First-principles data

crystal; symmetry; system; theory; remark; result
Pd2Co3Fe (11-20) surface; #156; film thickness 6.5 Å; DFT (PBEsol); -; "electronic DOS in a window of about ±0.2 eV centered on the Fermi energy 1.070 states/eV per atom; degree of spin polarisation around E_F -64.33 %; maximum local spin moment 2.991 μB"
perovskite SrIrO3; Pnma; (100) surface, 8.4 Å film; r²SCAN+SOC; doubtful: the cells may differ in a second way, such as a distortion that only some of them made, so their differences needn't come from the stated change; electronic DOS in a window of about ±0.2 eV centered on the Fermi energy 0.500 states/eV per atom
Ca2PtAs2; -; (001) film, about 10 Å thick (on the ordered crystal's own axes), with P for the outermost As; r2SCAN meta-GGA; -; electronic DOS in a window of about ±0.2 eV centered on the Fermi energy 0.572 states/eV per atom
Pt3Rh2 (110) surface; #139; film thickness 3.9 Å; r²SCAN+SOC; doubtful; electronic DOS in a window of about ±0.2 eV centered on the Fermi energy 1.609 states/eV per atom
In2CuAu6 (001) surface; #136; film thickness 8.0 Å; HSE06 hybrid DFT; -; electronic DOS in a window of about ±0.2 eV centered on the Fermi energy 0.323 states/eV per atom
Pt8Zr (110) surface; #139; film thickness 11.9 Å; r2SCAN meta-GGA; -; electronic DOS in a window of about ±0.2 eV centered on the Fermi energy 0.956 states/eV per atom
Rh3Y2Mg (10-10) surface; #164; film thickness 12.1 Å; HISS; doubtful; electronic DOS in a window of about ±0.2 eV centered on the Fermi energy 0.218 states/eV per atom
Ti5WZn2; I4/mmm; (100) surface, 9.0 Å film; HSE06 hybrid DFT; -; electronic DOS in a window of about ±0.2 eV centered on the Fermi energy 0.877 states/eV per atom
In2Ir2La; #139; -; r2SCAN meta-GGA; -; electronic DOS in a window of about ±0.2 eV centered on the Fermi energy 0.708 states/eV per atom
PtSbTe (001) surface; #198; film thickness 6.5 Å; DFT (PBEsol); doubtful: the cells may differ in a second way, such as a distortion that only some of them made, so their differences needn't come from the stated change; electronic DOS in a window of about ±0.2 eV centered on the Fermi energy 0.806 states/eV per atom
Mn3Ge; P63/mmc; (0001) surface, 6.2 Å film; DFT (PBEsol); doubtful; "electronic DOS in a window of about ±0.2 eV centered on the Fermi energy 0.886 states/eV per atom; degree of spin polarisation around E_F -33.12 %; maximum local spin moment 2.141 μB"
Ta2Pd; P4/nmm; -; rVV10; -; "electronic DOS in a window of about ±0.2 eV centered on the Fermi energy 0.856 states/eV per atom; Hill-averaged shear modulus G_H 69.36 GPa; VRH Young's modulus 186.0 GPa; C11 255.5 GPa; C12 177.0 GPa; C13 160.6 GPa"
GaAuMg6; -; (100)-oriented slab, ~7 Å thick ({110} of the parent tetragonal lattice); r2SCAN meta-GGA; -; electronic DOS in a window of about ±0.2 eV centered on the Fermi energy 0.329 states/eV per atom
InZn2Sc3 (110) surface; #123; film thickness 11.7 Å; HSE06 hybrid DFT; -; electronic DOS in a window of about ±0.2 eV centered on the Fermi energy 0.630 states/eV per atom
La3Pd2CuIn3; P-62m; (10-10) surface, 19.7 Å film; DFT (PBEsol); -; electronic DOS in a window of about ±0.2 eV centered on the Fermi energy 0.760 states/eV per atom
GaMnGe (001) surface; #139; film thickness 23.0 Å; DFT (PBEsol); -; "electronic DOS in a window of about ±0.2 eV centered on the Fermi energy 0.650 states/eV per atom; degree of spin polarisation around E_F -39.64 %; maximum local spin moment 2.029 μB"
NiRhNb (100) surface; #38; film thickness 17.3 Å; HSE06 hybrid DFT; -; electronic DOS in a window of about ±0.2 eV centered on the Fermi energy 0.404 states/eV per atom
InAu2SbBi2; -; (11-20)-oriented slab, thickness ≈ 9 Å, indices referred to the ordered cell; optB86b-vdW; doubtful; electronic DOS in a window of about ±0.2 eV centered on the Fermi energy 0.504 states/eV per atom
Cu2Au4Ba3 (010) surface; #12; film thickness 4.6 Å; HSE06 hybrid DFT; -; electronic DOS in a window of about ±0.2 eV centered on the Fermi energy 0.386 states/eV per atom
Zn3PdY3Si2 (10-10) surface; #189; film thickness 17.6 Å; DFT (PBEsol); -; electronic DOS in a window of about ±0.2 eV centered on the Fermi energy 0.480 states/eV per atom
1T-hafnium ditelluride; #164; two-dimensional (2D) nanosheet, 1L nanosheet; rev-vdW-DF2; -; electronic DOS in a window of about ±0.2 eV centered on the Fermi energy 0.290 states/eV per atom
PdRhHf4 (100) surface; #65; film thickness 9.2 Å; DFT-LDA; -; electronic DOS in a window of about ±0.2 eV centered on the Fermi energy 0.804 states/eV per atom
ZnMn2V (110) surface; #123; film thickness 6.2 Å; DFT (PBEsol); doubtful; "electronic DOS in a window of about ±0.2 eV centered on the Fermi energy 0.857 states/eV per atom; degree of spin polarisation around E_F -34.97 %; maximum local spin moment 2.727 μB"
ZnTi6As2 (10-10) surface; #189; film thickness 11.9 Å; DFT (PBEsol); -; electronic DOS in a window of about ±0.2 eV centered on the Fermi energy 1.163 states/eV per atom